Simulation summary

Calculations on an O atom (bonded to 1 In, 2 Ga and 1 Zn; 2.99 Å from the defect) at an O vacancy holding one H (charge -1; as H on metal; the missing O was bonded to 1 In, 1 Ga and 1 Zn; nearest metals Ga at 1.7 Å, Zn at 1.7 Å, In at 2.4 Å, Ga at 2.6 Å and In at 2.9 Å) in amorphous InGaZnO4 with r²SCAN (remark: not checked against measurements; a learned potential made the glass; it may ionize in a larger cell; metals trap two of the electrons, and in HSE06 such forms are almost never as stable as charge +1; without the cell's charged background, about 0.2 eV higher per unit of positive charge; with the core hole its sign may differ) yield an O 1s binding energy shift without final-state effects, relative to the O average in the defect-free film of -0.31 eV and an O 1s BE shift (initial state only, same atom, defective minus pristine) of -0.10 eV.
Calculations on an O atom (bonded to 3 In and 1 Zn; 3.33 Å from the defect) at an O vacancy holding one H (charge +1; as H on metal; the missing O was bonded to 1 Ga and 2 Zn; nearest metals Ga at 1.8 Å, Zn at 1.9 Å, Zn at 2.1 Å, Zn at 2.9 Å and Ga at 3.3 Å) in amorphous 2:1:3 indium-gallium-zinc oxide with r²SCAN (remark: not checked against measurements; a learned potential made the glass; without the cell's charged background, about 0.2 eV higher per unit of positive charge; with the core hole its sign may differ) yield an O 1s binding energy shift without final-state effects, relative to the O average in the defect-free film of -0.48 eV and an O 1s BE shift (initial state only, same atom, defective minus pristine) of -0.26 eV.
Calculations on an O atom (bonded to 1 In and 2 Ga; 3.01 Å from the defect) at interstitial H (charge -1; as a hydroxyl; nearest metals Ga at 2.4 Å, In at 2.7 Å, In at 2.8 Å, Ga at 2.8 Å and In at 3.0 Å) in a-In-Ga-O (cation ratio In:Ga = 2:1) with r²SCAN (remark: not checked against measurements; a learned potential made the glass; it may ionize in a larger cell; metals trap two of the electrons, and in HSE06 such forms are almost never as stable as charge +1; without the cell's charged background, about 0.2 eV higher per unit of positive charge; with the core hole its sign may differ) yield an O 1s binding energy shift without final-state effects, relative to the O average in the defect-free film of 0.19 eV and an O 1s BE shift (initial state only, same atom, defective minus pristine) of 0.11 eV.
With r²SCAN, we obtain for an O atom (bonded to 1 In and 2 Ga; to 2 Ga without the defect; 3.13 Å from the defect) at an O vacancy holding one H (charge -1; as H on metal; the missing O was bonded to 3 Ga; nearest metals Ga at 1.5 Å, Ga at 2.1 Å, Ga at 2.4 Å, Ga at 3.7 Å and Ga at 3.8 Å) in amorphous 1:4:1 indium-gallium-zinc oxide (remark: not checked against measurements; a learned potential made the glass; metals trap two of the electrons, and in HSE06 such forms are almost never as stable as charge +1; without the cell's charged background, about 0.2 eV higher per unit of positive charge; with the core hole its sign may differ) an O 1s binding energy shift without final-state effects, relative to the O average in the defect-free film of -0.48 eV and an O 1s BE shift (initial state only, same atom, defective minus pristine) of -0.36 eV.
With r²SCAN, we obtain for an O atom (bonded to 2 Ga and 1 Zn; 2.20 Å from the defect) at an O vacancy with one H 4.1 Å away (charge -1; as H on metal; the missing O was bonded to 2 Ga and 1 Zn; the metals nearest to the vacant site are Zn at 1.3 Å, Ga at 1.4 Å, Ga at 2.5 Å, Ga at 3.3 Å and Ga at 3.7 Å) in a-Ga-Zn-O (cation ratio Ga:Zn = 2:1) (remark: not checked against measurements; a learned potential made the glass; metals trap two of the electrons; includes a lasting rearrangement of the glass; without the cell's charged background, about 0.2 eV higher per unit of positive charge; with the core hole its sign may differ) an O 1s binding energy shift without final-state effects, relative to the O average in the defect-free film of -0.58 eV and an O 1s BE shift (initial state only, same atom, defective minus pristine) of -0.01 eV.
Calculations on an O atom (bonded to 3 In and 1 Ga; 2.68 Å from the defect) at an O vacancy holding one H (charge -1; as H on metal; the missing O was bonded to 3 In; nearest metals In at 1.9 Å, In at 2.0 Å, In at 2.4 Å, In at 3.0 Å and Ga at 3.5 Å) in amorphous In-Ga-Zn oxide (In:Ga:Zn = 3:2:1) with r²SCAN (remark: not checked against measurements; a learned potential made the glass; metals trap two of the electrons, and in HSE06 such forms are almost never as stable as charge +1; without the cell's charged background, about 0.2 eV higher per unit of positive charge; with the core hole its sign may differ) yield an O 1s binding energy shift without final-state effects, relative to the O average in the defect-free film of -0.24 eV and an O 1s BE shift (initial state only, same atom, defective minus pristine) of -0.34 eV.
With r²SCAN, we obtain for an O atom (bonded to 4 Zn; 2.84 Å from the defect) at an O vacancy with one H 3.2 Å away (charge -1; as H on metal; the missing O was bonded to 4 Zn; the metals nearest to the vacant site are Zn at 1.5 Å, Zn at 1.6 Å, Zn at 2.0 Å, Zn at 2.7 Å and Zn at 3.2 Å) in a-In-Zn-O (cation ratio In:Zn = 1:3) (remark: not checked against measurements; a learned potential made the glass; it may ionize in a larger cell; metals trap two of the electrons, and in HSE06 such forms are almost never as stable as charge +1; without the cell's charged background, about 0.2 eV higher per unit of positive charge; with the core hole its sign may differ) an O 1s binding energy shift without final-state effects, relative to the O average in the defect-free film of -0.04 eV and an O 1s BE shift (initial state only, same atom, defective minus pristine) of 0.14 eV.
With r²SCAN, we obtain for an O atom (bonded to 2 Ga and 1 Zn; 2.68 Å from the defect) at an O vacancy (charge 0; the missing O was bonded to 2 Ga and 1 Zn; nearest metals Ga at 1.5 Å, Ga at 1.7 Å, Ga at 3.5 Å, Ga at 3.6 Å and Zn at 3.6 Å) in a-Ga-Zn-O (cation ratio Ga:Zn = 1:1) (remark: not checked against measurements; a learned potential made the glass; includes a lasting rearrangement of the glass; with the core hole its sign may differ) an O 1s binding energy shift without final-state effects, relative to the O average in the defect-free film of 0.05 eV and an O 1s BE shift (initial state only, same atom, defective minus pristine) of -0.04 eV.
With r²SCAN, we obtain for an O atom (bonded to 1 Ga and 3 Zn; 3.21 Å from the defect) at an O vacancy holding one H (charge +1; as H on metal; the missing O was bonded to 1 Ga and 2 Zn; nearest metals Ga at 1.8 Å, Zn at 1.9 Å, Zn at 2.4 Å, Zn at 3.3 Å and Zn at 3.4 Å) in a-Ga-Zn-O (cation ratio Ga:Zn = 1:2) (remark: not checked against measurements; a learned potential made the glass; without the cell's charged background, about 0.2 eV higher per unit of positive charge; with the core hole its sign may differ) an O 1s binding energy shift without final-state effects, relative to the O average in the defect-free film of 0.41 eV and an O 1s BE shift (initial state only, same atom, defective minus pristine) of 0.12 eV.
With r²SCAN, we obtain for an O atom (bonded to 1 In and 3 Zn; 3.58 Å from the defect) at an O vacancy holding one H (charge +1; as H on metal; the missing O was bonded to 1 Ga and 3 Zn; nearest metals Ga at 1.7 Å, Zn at 2.0 Å, Zn at 2.1 Å, Zn at 2.6 Å and Zn at 3.4 Å) in amorphous In-Ga-Zn oxide (In:Ga:Zn = 1:3:6) (remark: not checked against measurements; a learned potential made the glass; without the cell's charged background, about 0.2 eV higher per unit of positive charge; with the core hole its sign may differ) an O 1s binding energy shift without final-state effects, relative to the O average in the defect-free film of -0.11 eV and an O 1s BE shift (initial state only, same atom, defective minus pristine) of 0.15 eV.
Calculations on an O atom (bonded to 4 In; 3.12 Å from the defect) at interstitial H (charge +1; as a hydroxyl; nearest metals In at 2.4 Å, In at 2.4 Å, In at 2.5 Å, In at 2.7 Å and In at 3.5 Å) in amorphous In2O3 with r²SCAN (remark: not checked against measurements; a learned potential made the glass; the structure isn't a minimum in HSE06; without the cell's charged background, about 0.2 eV higher per unit of positive charge; with the core hole its sign may differ) yield an O 1s binding energy shift without final-state effects, relative to the O average in the defect-free film of 0.06 eV and an O 1s BE shift (initial state only, same atom, defective minus pristine) of 0.34 eV.
Calculations on an O atom (bonded to 2 In and 1 Ga; 3.32 Å from the defect) at interstitial H (charge -1; as a hydroxyl; nearest metals Ga at 2.5 Å, Ga at 2.5 Å, Ga at 2.6 Å, Ga at 2.6 Å and Ga at 2.9 Å) in a-In-Ga-O (cation ratio In:Ga = 1:5) with r²SCAN (remark: not checked against measurements; a learned potential made the glass; metals trap two of the electrons, and in HSE06 such forms are almost never as stable as charge +1; includes a lasting rearrangement of the glass; without the cell's charged background, about 0.2 eV higher per unit of positive charge; with the core hole its sign may differ) yield an O 1s binding energy shift without final-state effects, relative to the O average in the defect-free film of -0.30 eV and an O 1s BE shift (initial state only, same atom, defective minus pristine) of -0.02 eV.
With r²SCAN, we obtain for an O atom (neighbours Ga at 1.91 Å (which has 4 O), Zn at 2.02 Å (4 O), Zn at 2.15 Å (4 O), In at 2.18 Å (5 O); 2.38 Å from the defect) at an O vacancy (charge +2; the missing O was bonded to 1 In, 1 Ga and 2 Zn; nearest metals Ga at 2.1 Å, Zn at 2.4 Å, In at 2.6 Å, Zn at 2.8 Å and In at 3.1 Å) in amorphous 2:1:2 indium-gallium-zinc oxide (remark: not checked against measurements; a learned potential made the glass; includes a lasting rearrangement of the glass; without the cell's charged background, about 0.2 eV higher per unit of positive charge; with the core hole its sign may differ) an O 1s binding energy shift without final-state effects, relative to the O average in the defect-free film of 1.15 eV and an O 1s BE shift (initial state only, same atom, defective minus pristine) of 0.82 eV.
Calculations on an O atom (bonded to 3 Ga; 2.21 Å from the defect) at an O vacancy (charge +2; the missing O was bonded to 4 Ga; nearest metals Ga at 2.0 Å, Ga at 2.1 Å, Ga at 2.3 Å, Ga at 2.4 Å and Ga at 3.6 Å) in a-Ga-Zn-O (cation ratio Ga:Zn = 5:1) with r²SCAN (remark: not checked against measurements; a learned potential made the glass; without the cell's charged background, about 0.2 eV higher per unit of positive charge; with the core hole its sign may differ) yield an O 1s binding energy shift without final-state effects, relative to the O average in the defect-free film of 0.95 eV and an O 1s BE shift (initial state only, same atom, defective minus pristine) of 1.04 eV.